Task: estimate the DFT-HSE06 result for NbMoCu3Al3 (Pmm2) (-1.2% uniaxial strain along [001]).
Answer: density of states within about 0.2 eV of the Fermi level 0.343 states/eV per atom